{"compound": "Ba₂SrTi₃O₉", "space_group": "Pmm2", "system": "uniaxially strained by -0.5% along [100]", "method": "GGA-PBE", "volume [Å³/atom]": 13.1}
{"compound": "NbReSn₂S₈", "space_group": "Pmm2", "method": "PBE+D3(BJ)", "volume [Å³/atom]": 20.3}